We ran HSE06 on the complex formed by an oxygen vacancy and a hydrogen interstitial (V_O–Hᵢ) in HfO₂ (Pca2₁) (remark: the atom fills the vacancy) and found that its metastable (+2/+1) level relative to the valence band maximum is 1.08 eV, its metastable (+2/+1) level's depth below the conduction band minimum is 5.01 eV, its metastable (+1/0) level relative to the valence band maximum is 5.27 eV, its metastable (+1/0) level's depth below the conduction band minimum is 0.81 eV, its metastable (0/-1) level relative to the valence band maximum is 4.81 eV and its metastable (0/-1) level's depth below the conduction band minimum is 1.28 eV.
When the complex formed by a substitutional silicon impurity at the aluminum site and a native nitrogen interstitial (Si_Al–Nᵢ) in AlN is calculated with r2SCAN (remark: the host may rearrange around Si_Al–N_i(-2)), the metastable (-1/-2) level relative to the valence band maximum is 3.30 eV.
When the complex formed by a substitutional aluminum impurity at the germanium site and a substitutional aluminum impurity at the germanium site (Al_Ge–Al_Ge) in alpha-quartz GeO₂ is calculated with HSE06 (remark: the host may rearrange around Al_Ge–Al_Ge(+1); a lower state of Al_Ge–Al_Ge(+1) may be missing; the host may rearrange around Al_Ge–Al_Ge(0)), the metastable (+1/0) level relative to the valence band maximum is 1.51 eV and the metastable (+1/0) level's depth below the conduction band minimum is 3.95 eV.
When the complex formed by a substitutional phosphorus impurity at the silicon site and a substitutional phosphorus impurity at the silicon site (P_Si–P_Si) in sinoite (Si₂N₂O) is calculated with r2SCAN, the metastable (+2/+1) level relative to the valence band maximum is 3.26 eV, the metastable (+1/0) level relative to the valence band maximum is 1.95 eV, the metastable (0/-1) level relative to the valence band maximum is 4.98 eV and the metastable (-1/-2) level relative to the valence band maximum is 4.56 eV.